Simulation summary

With SevenNet-0+D3(BJ) (machine-learned potential), we obtain for the In₃As₂Sb (010) surface (No. 36) (11.4 Å film) a surface energy per unit area of 0.58 J/m^2. Calculations on the CuZrHf₄ (101) surface (No. 123) (12.1 Å film) with r2SCAN meta-GGA yield a surface energy per unit area of 2.06 J/m^2. Calculations on the (010) surface of ZrMo3C2N2 (C2/m) (4.4 Å film) with r2SCAN meta-GGA yield a surface energy per unit area of 2.70 J/m^2. With HSE06 hybrid DFT, we obtain for the (10-10) surface of SrAu2AgAl2 (P-3m1) (11.5 Å film) (remark: doubtful: it includes the strain energy of another functional's geometry) a surface energy per unit area of 1.25 J/m^2. Calculations on the Ag₃PTe₄ (100) surface (No. 31) (8.6 Å film) with HSE03 (remark: doubtful: it includes the strain energy of another functional's geometry) yield a surface energy per unit area of 0.15 J/m^2. With DFT (PBEsol), we obtain for the Cr₄Mo₃ (110) surface (No. 139) (10.5 Å film) a surface energy per unit area of 3.10 J/m^2. Calculations on the In₅Cu (100) surface (No. 140) (10.4 Å film) with WC (remark: doubtful: it includes the strain energy of another functional's geometry) yield a surface energy per unit area of 0.66 J/m^2. Calculations on the BiBaS₂F (100) surface (No. 129) (4.2 Å film) with DFT (PBEsol) yield a surface energy per unit area of 0.32 J/m^2. With r2SCAN meta-GGA, we obtain for the Ir₂Zr₂La (100) surface (No. 139) (4.5 Å film) a surface energy per unit area of 1.48 J/m^2. Calculations on the YCa₄Se₅ (100) surface (No. 139) (8.2 Å film) with HSE06 hybrid DFT (remark: doubtful: it includes the strain energy of another functional's geometry) yield a surface energy per unit area of 0.86 J/m^2. Calculations on the RhNb (001) surface (No. 10) (18.0 Å film) with PET-OMAD-S (machine-learned potential) yield a surface energy per unit area of 2.13 J/m^2. With DFT (PBEsol), we obtain for the TaHf₄N₄ (100) surface (No. 87) (14.0 Å film) a surface energy per unit area of 2.42 J/m^2. Calculations on the Ni₅Pt (110) surface (No. 123) (5.5 Å film) with MACE-MPA-0 (machine-learned potential) yield a surface energy per unit area of 2.28 J/m^2. With DFT (PBEsol), we obtain for the (11-20) surface of InSn3 (P-6m2) (6.6 Å film) a surface energy per unit area of 0.38 J/m^2. With HSE12, we obtain for the AgMgF₄ (001) surface (No. 14) (10.8 Å film) (remark: doubtful: it includes the strain energy of another functional's geometry) a surface energy per unit area of 0.47 J/m^2. With PET-OMAD-S (machine-learned potential), we obtain for the gallium monoxide (110) surface (No. 44) (8.6 Å film) a surface energy per unit area of 1.79 J/m^2. With OFR2, we obtain for the magnesium zirconate (112̄0) surface (No. 148) (10.7 Å film) (remark: doubtful: it includes the strain energy of another functional's geometry) a surface energy per unit area of 1.67 J/m^2. Calculations on the Pd₆Pt₂Nb (100) surface (No. 12) (11.1 Å film) with r2SCAN+SOC yield a surface energy per unit area of 1.78 J/m^2. Calculations on the GaNiMgSr (112̄0) surface (No. 160) (8.5 Å film) with r2SCAN meta-GGA yield a surface energy per unit area of 0.90 J/m^2. With TM, we obtain for the ZrBaP₂ (112̄0) surface (No. 166) (9.8 Å film) (remark: doubtful: it includes the strain energy of another functional's geometry) a surface energy per unit area of 1.00 J/m^2. With rVV10, we obtain for the (0001) surface of Pd (R-3m) (4.5 Å film) (remark: doubtful: it includes the strain energy of another functional's geometry) a surface energy per unit area of 1.51 J/m^2. In the lab, Pd (fcc, Fm-3m) shows a mean surface energy of 2.1 J/m². Calculations on the Zn₅Cu₄Pd (110) surface (No. 123) (4.2 Å film) with DFT (PBEsol) (remark: doubtful: the cells may differ in a second way, such as a distortion that only some of them made, so their differences needn't come from the stated change) yield a surface energy per unit area of 1.34 J/m^2. Calculations on the GaRu₃Ti₂ (101) surface (No. 123) (11.5 Å film) with PET-OMat-S (machine-learned potential) yield a surface energy per unit area of 2.49 J/m^2. Calculations on the Pt₃Rh (110) surface (No. 123) (3.9 Å film) with DFT (PBEsol) yield a surface energy per unit area of 2.33 J/m^2. Calculations on the Zn₂AgY₃Mg₃ (101̄0) surface (No. 189) (12.9 Å film) with DFT (PBEsol) yield a surface energy per unit area of 1.32 J/m^2. Calculations on the Cu₂NiCo (112̄0) surface (No. 156) (5.0 Å film) with MACE-MPA-0 (machine-learned potential) yield a surface energy per unit area of 1.97 J/m^2. Calculations on the (100) surface of Sr2Cu2ZnO2Se2 (I4/mmm) (6.0 Å film) with HSE06 hybrid DFT yield a surface energy per unit area of 0.83 J/m^2. With r2SCAN meta-GGA, we obtain for the In₃PtIr₂Mg₃ (101̄0) surface (No. 189) (6.6 Å film) a surface energy per unit area of 1.27 J/m^2. With r2SCAN meta-GGA, we obtain for the Sn₂InY₂ (100) surface (No. 127) (11.6 Å film) a surface energy per unit area of 0.78 J/m^2. Calculations on the (0001) surface of CaHfO3 (R-3) (10.1 Å film) with HSE06 hybrid DFT yield a surface energy per unit area of 0.88 J/m^2. With r2SCAN meta-GGA, we obtain for the dithallium tritelluride (010) surface (No. 15) (9.7 Å film) a surface energy per unit area of 0.22 J/m^2. With DFT (PBEsol), we obtain for the (100) surface of FeCo5Ni2 (I4/mmm) (5.2 Å film) a surface energy per unit area of 2.90 J/m^2.